crystal & theory & remark & ΔE_seg (reference: most stable solute site in bulk Cu, negative = segregation favored) [eV] \\
\hline
GB diffusion of Co in the Σ5 (310)[001] symmetric tilt GB of fcc Cu & DFT-PBEsol & the same calculation in r2SCAN missed its lab check & -0.01 \\